r2SCAN predicts that wurtzite AlN (P63mc) has a formation enthalpy of -1.64 eV atom⁻¹. Experiment gives it a formation enthalpy of -76.47 kcal/mol (single crystal, 298.15 K, direct nitridation calorimetry).

HSE06 predicts that Ga2MgSiN4 (Pmn21, No. 31) has a calculated minimum direct band gap of 4.54 eV, a calculated energy gap including spin-orbit interaction of 4.46 eV, a calculated density of 4.69 g/cc and a decomposition energy (negative if stable) of 5 meV per atom.

r2SCAN gives a (210)-oriented surface of ZnPtZr (Pnma, No. 62) (remark: on (210), with the saddle 0.74 eV below the gas) a r2SCAN activation energy for H2O dissociation from the gas phase of 0.00 eV.

HSE06 predicts that LiNiVO4 (P4322) has a calculated electronic band gap of 4.20 eV.

r2SCAN gives AuMgY (P-62m, No. 189) a formation enthalpy of -0.74 eV atom⁻¹.

r2SCAN gives GdSbO4 (C2/c, No. 15) an elastic shear modulus of 78 GPa and an E of 201 GPa.

r2SCAN gives Na2GeS3 (P21/c, No. 14) an elastic shear modulus of 13 GPa and an E of 32 GPa.

G₀W₀@r²SCAN, before the exciton predicts that Zn3SeS2 (Cc) has a calculated Eg (G0W0, no excitonic correction) of 3.37 eV.